Calculated properties

compound & symmetry & system & functional & remark & density of states within about 0.2 eV of the Fermi energy [states/eV per atom] \\
\hline
MoGeSi & I4mm & (001) biaxial strain, ε = +1% & DFT-LDA & doubtful & 0.124 \\